DFT results

Within r2SCAN+rVV10, the etch step (*O)SiCl3 + HCl(g) → *OH + SiCl4(g) (HCl breaking the last Si-O back bond; once the site has reacted with 1 HCl) on SiO₂(0001) (α-quartz, 9.7 geminal SiOH/nm²) (computational cell spanning 1.44 nm² in the surface plane) is found to have a vacuum-referenced energy of the slab's highest occupied state after reaction and desorption of any volatile product of -8.12 eV, a position of the slab's lowest empty electronic level after the step and loss of any gaseous product (vacuum level set to zero) of -1.89 eV and a Δμ per cell along the outward normal (final minus initial surface, any gaseous product removed) of -0.12 e Å.
The etch step (*Si)2(*SiH)SiH + F2(g) → (*Si)2SiHF + *SiHF (F2 breaking the Si-Si dimer bond; biaxially strained by -2%) on Si(100)-(2×1), with one H on each dimer atom (1.14 nm² cell) was studied in r2SCAN+rVV10 (remark: its k-points omit Γ, so the gap may be too wide), where its vacuum-aligned HOMO level of the starting slab equals -5.05 eV and its position of the slab's lowest empty level prior to reaction, with the vacuum level set to zero equals -3.39 eV.
Within r2SCAN+rVV10, the etch step (*N)2SiF2 + H(g) → (*N)SiHF2 + *N• (H• breaking the Si-N back bond, from the Si side; once the site has reacted with 1 HF) on amorphous Si₃N₄ with F and NH surface densities of 4.3 and 4.3 nm⁻², respectively (site starting with two Si–F bonds (1.58, 1.58 Å) and two Si–N bonds (1.72, 1.74 Å) on one Si, rupture of the 1.74 Å bond, 1.16 nm² per cell) (remark: its edge-sharing tetrahedra may be unusually reactive; one patch of a glass that a learned potential made; one site of one small amorphous model; the surface is metastable, as it has a lower form) is found to have a vacuum-referenced energy of the slab's highest occupied state after reaction and desorption of any volatile product of -6.31 eV, a position of the slab's lowest empty electronic level after the step and loss of any gaseous product (vacuum level set to zero) of -5.60 eV and a Δμ per cell along the outward normal (final minus initial surface, any gaseous product removed) of -0.03 e Å.